Computed values

zinc cadmium mercury sulfide (Zn2CdHgS4) (P-42m, no. 111) by GGA-PBEsol -> bulk modulus B 68 GPa
Sn5SiGe6 (P3m1, no. 156) by GFN1-xTB (tight binding) -> bulk modulus B 63 GPa
ZrMoN2 (P-6m2) by PET-OMat-S (machine-learned potential) -> bulk modulus B 265 GPa
NiPd3SiGe3 (Pm) by PET-OMat-S (machine-learned potential) -> bulk modulus B 128 GPa
lanthanum yttrium niobium oxide (LaYNb2O8) (C2, no. 5) by SevenNet-0 (machine-learned potential) -> bulk modulus B 109 GPa
WMoGeSi3 (Cm, no. 8) by PET-MAD-S 1.6 (machine-learned potential) -> bulk modulus B 187 GPa
YScInAlN4 (Pm) by PET-MAD-S 1.6 (machine-learned potential) -> bulk modulus B 193 GPa
Hf2N2S (P63/mmc) by GGA-PBEsol -> bulk modulus B 184 GPa
Ge7C (P-43m, no. 215) by DFT-LDA -> bulk modulus B 89 GPa
SnPb2GeSe4 (P4/mmm, no. 123) by MACE-MPA-0 (machine-learned potential) -> bulk modulus B 48 GPa
Cd3HgSeTe3 (R3m, no. 160) by PET-MAD-S 1.6 (machine-learned potential) -> bulk modulus B 40 GPa
Ga3AlAs3Sb (Cm) by MACE-MPA-0 (machine-learned potential) -> bulk modulus B 59 GPa
ordered W0.6Mo0.4Si2 (C2/m, no. 12) by PET-OMAD-S (machine-learned potential) -> bulk modulus B 209 GPa
In9Ga3Se9Te2S (P31m, no. 157) by MACE-MPA-0+D3(BJ) (machine-learned potential) -> bulk modulus B 27 GPa
Ga5AlAs5Sb (P3m1, no. 156) by GGA-PBEsol -> bulk modulus B 65 GPa
beta-HgS (F-43m) by AM05 -> bulk modulus B 58 GPa [expt.: HgS (phase not stated): bulk modulus 68.6 GPa]
intermetallic Ti4FeCo3 (Im-3m, no. 229) by EAM (force field) -> bulk modulus B 133 GPa
cubic antiperovskite Ca3NAs by WC -> bulk modulus B 65 GPa
intermetallic LaSn2Pb (P4/mmm, no. 123) by GGA-PBE -> bulk modulus B 52 GPa
scandium aluminum gallium nitride (Sc3Al2GaN6) (C2/m, no. 12) by MACE-MPA-0 (machine-learned potential) -> bulk modulus B 207 GPa
IrRuRh3NiAl6 (Fmmm) by SevenNet-l3i5 (machine-learned potential) -> bulk modulus B 196 GPa
aluminum by optB88-vdW -> bulk modulus B 69 GPa [expt.: bulk modulus 75 GPa (adiabatic)]
ordered Ba0.5Sr0.5 (Pm-3m, no. 221) by PBE+D4 -> bulk modulus B 9 GPa
W (Im-3m) by GGA-PBE -> bulk modulus B 305 GPa [expt.: bulk modulus 323.2 GPa (bcc)]
scandium aluminum indium nitride (Sc2AlInN4) (Pmmm, no. 47) by r2SCAN meta-GGA -> bulk modulus B 213 GPa
SrPbNb2O6 (Fm-3m) by GGA-PBEsol -> bulk modulus B 193 GPa
Ca4InAuN2 (Amm2) by GGA-PBEsol (remark: doubtful: differences from other cells or methods may come from unequal k-meshes, smearings or other settings) -> bulk modulus B 54 GPa
Y3AlO6 (R3) by SevenNet-0 (machine-learned potential) -> bulk modulus B 141 GPa
yttrium copper cobalt phosphide (YCuCoP2) (I-4m2, no. 119) by GGA-PBE -> bulk modulus B 135 GPa
ordered Sn0.25Si0.75C (R3m, no. 160) by PET-OMAD-S (machine-learned potential) -> bulk modulus B 185 GPa
magnesium cadmium zinc oxide (Mg2CdZnO4) (C2/m, no. 12) by GGA-PBEsol -> bulk modulus B 158 GPa
HfMoCN (P3m1, no. 156) by SevenNet-l3i5 (machine-learned potential) -> bulk modulus B 292 GPa